PBEsol on HSE06 bands + SOC gives wurtzite AlN (P63mc) a directionally averaged electron mobility at 300 K of 799.8 cm²/(V s), an electron mobility in the ab plane at 300 K of 921.4 cm²/(V s), a μn (∥ c, T = 300 K) of 556.5 cm²/(V s), a μe along the stress axis at 300 K of 921.4 cm²/(V s), a μn (⊥ stress, avg., 300 K) of 739.0 cm²/(V s) and a directionally averaged hole mobility at 300 K of 69.03 cm²/(V s). Measurements on AlN (P63mc) find an electron mobility of 426 cm²/(V s) and a hole mobility of 14 cm²/(V s) (wurtzite, 300 K, intrinsic).
PBEsol on HSE06 bands + SOC predicts that rock salt BaTe (Fm-3m) (biaxial ε∥ = +1%, (110) plane) has a directionally averaged electron mobility at 300 K of 53.85 cm²/(V s), an average electron mobility in the strained plane at 300 K of 53.37 cm²/(V s) and an electron mobility μe normal to the strain plane at 300 K of 54.80 cm²/(V s).